First-principles data

A Ga atom (neighbours O at 1.80, 1.81 and 1.88 Å; nearest metal In at 2.93 Å; 1.71 Å from the defect) with the most spin in its sphere at an O vacancy (charge +1; the missing O was bonded to 2 In and 1 Ga; nearest metals Ga at 1.7 Å, In at 1.9 Å, In at 2.4 Å, Zn at 3.2 Å and Zn at 3.3 Å) in a-InGaZnO4 obtained at a quenching rate of 3 K ps⁻¹ was studied in r2SCAN (remark: a learned potential made the glass; this form is never the stable one in HSE06), where its net s spin on the atom (in its PAW sphere) equals 0.060 electrons, its net p spin on the atom (in its PAW sphere) equals 0.098 electrons and its net d spin on the atom (in its PAW sphere) equals 0.014 electrons. Within r2SCAN, an H atom (neighbours Zn at 1.68 Å (which has 3 O), Zn at 1.83 Å (4 O); nearest O at 2.45 and 2.61 Å) at interstitial H (charge 0; as H on metal; nearest metals Zn at 1.7 Å, Zn at 1.8 Å, Zn at 3.0 Å, Zn at 3.1 Å and Zn at 3.3 Å) in amorphous Ga-Zn mixed oxide with a molar Ga-to-Zn ratio of 1:5 (remark: a learned potential made the glass; this form is never the stable one in HSE06) is found to have a net s spin on the atom (in its PAW sphere) of 0.125 electrons. A Ga atom (neighbours O at 1.83, 1.84 and 1.84 Å; nearest metal Ga at 2.92 Å; 1.72 Å from the defect) with the most spin in its sphere at an O vacancy (charge +1; the missing O was bonded to 1 In and 2 Ga; nearest metals Ga at 1.7 Å, Ga at 2.2 Å, In at 2.2 Å, In at 3.2 Å and Ga at 3.2 Å) in amorphous In-Ga mixed oxide with a molar In-to-Ga ratio of 3:1 was studied in r2SCAN (remark: a learned potential made the glass; this form is never the stable one in HSE06), where its net s spin on the atom (in its PAW sphere) equals 0.084 electrons, its net p spin on the atom (in its PAW sphere) equals 0.105 electrons and its net d spin on the atom (in its PAW sphere) equals 0.009 electrons. Within HSE06 on r²SCAN geometries, a Zn atom (neighbours O at 2.03, 2.04, 2.04 and 2.27 Å; nearest metal Zn at 2.89 Å; 2.03 Å from the defect) at an O vacancy (charge +1; the missing O was bonded to 1 Ga and 3 Zn; nearest metals Zn at 1.7 Å, Zn at 2.0 Å, Zn at 2.6 Å, Ga at 2.7 Å and Ga at 3.4 Å) in a-In–Ga–Zn–O with cation ratio In:Ga:Zn = 1:3:6 (remark: a learned potential made the glass; this form is never the stable one in HSE06) is found to have a net s spin on the atom (in its PAW sphere) of 0.030 electrons, a net p spin on the atom (in its PAW sphere) of 0.023 electrons and a net d spin on the atom (in its PAW sphere) of 0.009 electrons. Within r2SCAN, an O atom (neighbours Ga at 1.88 Å (which has 3 O), Ga at 1.92 Å (5 O), Ga at 1.93 Å (5 O); 2.9 Å from the defect) at an O vacancy (charge +1; the missing O was bonded to 3 Ga; nearest metals Ga at 1.8 Å, Ga at 1.9 Å, Ga at 2.2 Å, Ga at 3.4 Å and Ga at 3.5 Å) in Ga2O3 in the amorphous phase (remark: a learned potential made the glass; this form is never the stable one in HSE06) is found to have a net s spin on the atom (in its PAW sphere) of 0.007 electrons and a net p spin on the atom (in its PAW sphere) of 0.069 electrons. Within HSE06 on r²SCAN geometries, a Zn atom (neighbours O at 1.93, 1.97 and 1.99 Å; H at 1.80 Å; nearest metal Zn at 2.98 Å; 1.8 Å from the defect) at an O vacancy holding two H (charge +1; as two H on metals; the missing O was bonded to 2 Ga and 1 Zn; nearest metals Ga at 2.0 Å, Zn at 2.0 Å, Ga at 2.4 Å, Zn at 3.1 Å and Ga at 3.2 Å) in amorphous Ga-Zn mixed oxide with a molar Ga-to-Zn ratio of 1:1 (remark: a learned potential made the glass; the structure isn't a minimum in HSE06; this form is never the stable one in HSE06) is found to have a net s spin on the atom (in its PAW sphere) of 0.029 electrons, a net p spin on the atom (in its PAW sphere) of 0.035 electrons and a net d spin on the atom (in its PAW sphere) of 0.017 electrons. Within HSE06 on r²SCAN geometries, an H atom (neighbours In at 1.89 Å (which has 4 O), In at 1.91 Å (5 O); nearest O at 2.33 and 2.35 Å) at an O vacancy holding one H (charge 0; as H on metal; the missing O was bonded to 3 In and 1 Ga; nearest metals Zn at 1.7 Å, Ga at 1.8 Å, In at 2.5 Å, Zn at 2.9 Å and Zn at 3.5 Å) in a-In–Ga–Zn–O with cation ratio In:Ga:Zn = 3:1:2 (remark: a learned potential made the glass; this form is never the stable one in HSE06) is found to have a net s spin on the atom (in its PAW sphere) of 0.005 electrons. Within HSE06 on r²SCAN geometries, a Zn atom (neighbours O at 1.96, 1.97, 1.97 and 1.98 Å; H at 2.09 Å; nearest metal Zn at 2.96 Å; 2.09 Å from the defect) at interstitial H (charge 0; as H on metal; nearest metals Zn at 1.8 Å, Zn at 2.1 Å, Ga at 2.4 Å, Zn at 2.4 Å and Zn at 2.9 Å) in a-In–Ga–Zn–O with cation ratio In:Ga:Zn = 1:1:4 (remark: a learned potential made the glass; this form is never the stable one in HSE06) is found to have a net s spin on the atom (in its PAW sphere) of -0.004 electrons, a net p spin on the atom (in its PAW sphere) of -0.003 electrons and a net d spin on the atom (in its PAW sphere) of 0.015 electrons.